Computed values

methylated amorphous SiO2 (a model of SiOCH), with 2.8 Si-CH3 and 1.4 OH per nm², carrying the product of O-H* + Ru(cymene)(chd) → O-Ru(cymene)(chd·H)*, reaction Ru(cymene)(chd·H)* + H2 → RuH(cymene)* + chd·H2, 1.45 nm² cell | HSE06-D3(BJ)//r2SCAN+rVV10 (remark: not checked against measurements; a higher saddle may lie on the way; a lower path may exist; one patch of a glass that a learned potential made; the slab may have a lower form) | activation energy Ea referenced to the adsorbed state 0.58 eV | ETS relative to the separated reactants 0.49 eV